DFT results

Compound; System; Method; Remark; Result
B substituting for Si at the coincidence interface of B20 CoSi(001) with Ta-terminated WC-type TaN(0001); substituting for Si 1.1 Å from the interface plane, one solute atom per 1.54 nm², matched at 8:21 surface cells, rotated by 0°, TaN strained by -0.5% and -1.5%; r²SCAN; "not checked against measurements; an idealized interface, with no sites tried inside the TaN; the host has moments that may be an artifact; the interface was relaxed in a higher electronic state"; segregation energy from a substitutional site in bulk CoSi (negative if bound) -0.97 eV
P on the Co site at the coincidence interface between B20 CoSi(001) and O-terminated α-quartz SiO2(0001); substituting on the most open Co site, one solute atom per 1.54 nm², matched at 8:7 surface cells, rotated by 0°, SiO2 strained by 2.9% and 1.8%; r²SCAN; "not checked against measurements; an idealized interface, with no sites tried inside the SiO2; the partner has distorted; the host has moments that may be an artifact; the interface was relaxed in a higher electronic state"; segregation energy from a substitutional site in bulk CoSi (negative if bound) -3.81 eV
copper on Co sites in the B20 CoSi(001) / Ti-terminated TiN(111) coincidence interface; one solute atom per 1.15 nm², matched at 6:15 surface cells, rotated by 0°, TiN strained by 1.5% and -2.4%; RPBE; "not checked against measurements; an idealized interface, with no sites tried inside the TiN; the interface was relaxed in a higher electronic state"; segregation energy from a substitutional site in bulk CoSi (negative if bound) (most stable site) -0.63 eV
S substituting for Si at the coincidence interface of B20 CoSi(001) with Ru(0001); substituting for Si 0.8 Å from the interface plane, one solute atom per 0.96 nm², matched at 5:15 surface cells, rotated by 11.6°, Ru strained by 2.5% and -1.4%; r²SCAN; "not checked against measurements; an idealized interface, with no sites tried inside the Ru; the host has moments that may be an artifact; the interface was relaxed in a higher electronic state; the solute relaxes over 1 Å off that site"; segregation energy from a substitutional site in bulk CoSi (negative if bound) -0.86 eV
Si substituting for Co at the coincidence interface of B20 CoSi(001) with two sheets of graphene; substituting on the most open Co site, one antisite atom per 0.77 nm², matched at 4:15 surface cells, rotated by 15°, graphene strained by 0.8% and -3%; r²SCAN+rVV10; "not checked against measurements; an idealized interface, with no sites tried inside the graphene; may not be fully relaxed; the host has moments that may be an artifact; the interface was relaxed in a higher electronic state"; segregation energy from a substitutional site in bulk CoSi (negative if bound) -2.32 eV
Si substituting for Co at the coincidence interface of B20 CoSi(001) with Ti(0001); substituting for Co 0.4 Å from the interface plane, one antisite atom per 1.15 nm², matched at 6:15 surface cells, rotated by 0°, Ti strained by 3.4% and -0.5%; r²SCAN; "not checked against measurements; an idealized interface, with no sites tried inside the Ti; the partner has distorted; a lower, rearranged form isn't counted; may not be fully relaxed; the host has moments that may be an artifact; the interface was relaxed in a higher electronic state"; segregation energy from a substitutional site in bulk CoSi (negative if bound) -1.97 eV